Formula & Case & Theory & Remark & Result \\
\hline
(101) surface of α-cristobalite SiO$_{2}$ with 4.9 Q³ silanols/nm² & band of the Si-O stretch of OH bonded to Hf and Si (one mode per cell) at the reacting site before the step O-HfCl3* + glycol → O-HfCl2(OCH2CH2OH)* + HCl (earlier: HfCl4 binds at O-H and loses Cl as HCl), cell area 1.6 nm² & DFT (PBEsol) & not checked against measurements; less sure, as it couples to atoms that were held; rough, from few k-points & infrared intensity (per cell, summed over both in-plane directions) 430 km/mol \\
otherwise H-covered Ge(110) & band of the bend of GeH bonded to three Ge (mixed with the Ge-B stretch of BH2 bonded to Ge; 7 modes per cell) at the reacting site after the step BH3(g) → BH2* + H* (at two bonded surface atoms (bare Ge and bare Ge)), 1.4 nm² cell & r2SCAN+rVV10 & not checked against measurements; the product may have lower forms & infrared intensity (per cell, field normal to the surface) 4.3 km/mol \\
clean ($\bar{1}$11) surface of HfO$_{2}$ in the monoclinic phase & band of the rock of CH3 bonded to Si (the 2nd highest in wavenumber of 3 such; one mode per cell) at the reacting site after the step SiMe2(NMe2)2 → SiMe2(NMe2)* + NMe2*, cell area 1.3 nm² & r2SCAN+rVV10 & not checked against measurements; the product may have lower forms & infrared intensity (per cell, field normal to the surface) 0.0 km/mol \\
hydroxyl-covered monoclinic ZrO$_{2}$($\bar{1}$11) with 4.5 bridged OH groups per nm² & band of the Hf-O stretch of O bonded to Hf and three Zr (mixed with the Zr-O stretch of O bonded to Hf and three Zr; Zr-O stretch of O bonded to Hf and Zr; one mode per cell) at the reacting site before the step O-H* + O-HfCl3* → (O)2HfCl2* + HCl (earlier: HfCl4 binds at O-H and loses Cl as HCl), cell area 1.3 nm² & rev-vdW-DF2 & not checked against measurements; less sure, as it couples to atoms that were held & infrared intensity (per cell, field normal to the surface) 56 km/mol \\
pristine Ru(0001) slab & band of the symmetric C-H stretch of CH3 bonded to three Ru (one mode per cell) at the reacting site after the step OMe* → O* + CH3* (earlier: OMe is adsorbed alone), cell area 1.0 nm² & r2SCAN+rVV10 & not checked against measurements; the product may have lower forms & infrared intensity (per cell, field normal to the surface) 0.1 km/mol \\
amorphous InGaZnO4 with 6.9 OH per nm² & band of the bend of OH bonded to two Zn (the lower in wavenumber of 2 such; one mode per cell) at the reacting site after the step O-H* + O-SiH2(NEt2)* → (O)2SiH2* + HNEt2 (earlier: SiH2(NEt2)2 binds at O-H and loses NEt2 as HNEt2), 1.2 nm² cell & DFT (PBEsol) & not checked against measurements; one small patch, and a learned potential made the glass; the product may have lower forms; rough, from few k-points & infrared intensity (per cell, summed over both in-plane directions) 9.9 km/mol \\
otherwise hydrogen-terminated Si(110) surface & band of the bend of SiH bonded to three Si (2 modes per cell) at the reacting site after the step Ge2H6(g) → Ge2H5* + H* (at two bonded surface atoms (bare Si and bare Si)), cell area 1.3 nm² & DFT (PBEsol) & not checked against measurements; the product may have lower forms; rough, from few k-points & infrared intensity (per cell, summed over both in-plane directions) 350 km/mol \\
bare Ir(111) & band of the skeletal bend at N bonded to two C, Hf and Ir (mixed with the Hf-N stretch of N bonded to two C, Hf and Ir; the higher in wavenumber of 2 such; one mode per cell) at the reacting site after the step Hf(NMe2)4 → Hf(NMe2)3* + NMe2*, 1.0 nm² cell & rev-vdW-DF2 & not checked against measurements; the product may have lower forms & infrared intensity (per cell, field normal to the surface) 0.1 km/mol \\
hydroxyl-covered (0001) face of alpha-Al$_{2}$O$_{3}$ with 15.3 bridged OH groups/nm² & band of the bend of OH bonded to two Al (the 3rd highest in wavenumber of 3 such; one mode per cell) at the reacting site before the step O-H* + Si(nPr)Cl3 → O-Si(nPr)Cl2* + HCl, cell area 1.4 nm² & DFT (PBEsol) & not checked against measurements; less sure, as it couples to atoms that were held; rough, from few k-points & infrared intensity (per cell, summed over both in-plane directions) 580 km/mol \\
GaAs(110) surface with each top-layer Ga capped by one OH and each top-layer As by one H & band of the bend of OH bonded to Ga (the lower in wavenumber of 2 such; 2 modes per cell) at the reacting site after the step O-H* + MoO2Cl2 → O-MoO2Cl* + HCl, cell area 1.4 nm² & DFT (PBEsol) & not checked against measurements; the product may have lower forms; rough, from few k-points & infrared intensity (per cell, summed over both in-plane directions) 870 km/mol \\
bare β-Ga2O3(010) & band of the antisymmetric C-H stretch of CH3 bonded to Si (4 modes per cell) at the reacting site after the step SiMe3(NMe2) → SiMe3* + NMe2*, 1.4 nm² cell & rev-vdW-DF2 & not checked against measurements; the product may have lower forms & infrared intensity (per cell, field normal to the surface) 13 km/mol \\
(10$\bar{1}$0) face of beta-Si$_{3}$N$_{4}$ carrying 4.5 NH$_{2}$ sites and 4.5 NH sites per nm² & band of the bend of NH bonded to two Si (one mode per cell) at the reacting site after the step N-H* + SiMe3(NMe2) → N-SiMe3* + HNMe2, cell area 1.3 nm² & DFT (PBEsol) & not checked against measurements; the product may have lower forms; rough, from few k-points & infrared intensity (per cell, summed over both in-plane directions) 44 km/mol \\